{"formula": "Be2GaPN4", "sg": "I-4", "case": "(101) surface", "xc": "DFT (r2SCAN)", "remark": "may be polar", "surface energy σ [J/m2]": 2.7}
{"formula": "(11-23)-oriented rhombohedral TaNi4Be surface", "sg": "R3m", "case": "spin polarisation off", "xc": "DFT (r2SCAN)", "surface energy σ [J/m2]": 2.7}